Calculated properties

Q: What does DFT-PBEsol give for Lu2InBiO6 [R3] (remark: without LO-TO splitting)?
A: The maximum zone-center phonon frequency (no LO-TO splitting) is 592 cm-1.

Task: estimate the hybrid DFT (HSE06) result for tetragonal AuTi2Hf [P4/mmm, #123] (remark: without LO-TO splitting).
Answer: maximum zone-center phonon frequency (no LO-TO splitting) 242 cm-1

Task: estimate the DFT-PBEsol result for orthorhombic Zn2Cd3Se2Te3 [Imm2, #44] ((010) in-plane biaxial strain of -2%) (remark: without LO-TO splitting).
Answer: maximum zone-center phonon frequency (no LO-TO splitting) 204 cm-1

Task: estimate the hybrid DFT (HSE06) result for hexagonal AlFrTe2 [P63/mmc, #194] (remark: without LO-TO splitting).
Answer: maximum zone-center phonon frequency (no LO-TO splitting) 305 cm-1